Simulation summary

## Al/F co-doped o-HfO₂ (nonpolar Pbcn, Al on 3.12% of cation sites, F on 1.56% of anion sites), fully relaxed Hf₃₁AlO₆₃F supercell, one special quasi-random structure
LDA results
remark: not checked against measurements
shortest edge of the pseudocubic cell: 4.872 Å
middle edge of the pseudocubic cell: 5.132 Å
longest edge of the pseudocubic cell: 5.629 Å

## clean copper (111) surface, inhibitor layer of 1,2,4-triazole (bound by triazole → C2H2N3* + ½ H2), lateral cell area: 1.48 nm²
r2SCAN+rVV10 results
remark: this method missed its lab check on layers' densities and losses
reaction energy per added molecule (from 4 to 4.7 per nm²): -0.94 eV
reaction energy per added molecule (from 4.7 to 5.4 per nm²): -0.59 eV
reaction energy per added molecule (from 5.4 to 6.1 per nm²): -0.04 eV

## the aqueous reaction CH3C(O)OOH + GeH2F(GeH3) → CH3COOH + GeH2F(OGeH3), undissociated molecules at 1 mol/L in pure water, no explicit solvent
r2SCAN-D4/SMD//B3LYP-D4 results
remark: checked against only a few measurements
Gibbs energy of reaction at 25 °C: -355.0 kJ/mol

## elementary step cyclo[CCHCHCHCHCH]* → cyclo[CCCHCHCHCH]* + H* on the Ir(211) surface
optB88-vdW//rev-vdW-DF2 results
remark: not checked against measurements
reaction energy (each species adsorbed separately): -0.01 eV